{"formula": "CuS2 (110)/CdTe (110) stack", "xc": "r2SCAN+rVV10", "remark": "this method failed a lab check: work of separation", "interfacial work of separation [J/m2]": 0.40}
{"formula": "Ca2Pt3O8 (0001)/V2O5 (001) stack", "xc": "r2SCAN+rVV10", "interfacial work of separation [J/m2]": 0.75, "minimum interfacial distance [angstrom]": 2.37, "interfacial dipole [eV]": -2.71}
{"formula": "CoSi2 (111)/MgCN2 (01-12) stack", "xc": "r2SCAN+rVV10 with HSE06 band edges", "remark": "this method failed a lab check: a barrier's change between two metals on one substrate", "Schottky barrier Φn [eV]": 2.61, "Schottky barrier Φp [eV]": 2.42}
{"formula": "Nb3Pt contact on H-terminated diamond (001)", "xc": "r2SCAN with HSE06 band edges", "remark": "this method failed its lab check", "Schottky barrier Φn [eV]": 4.65, "Schottky barrier Φp [eV]": 0.65}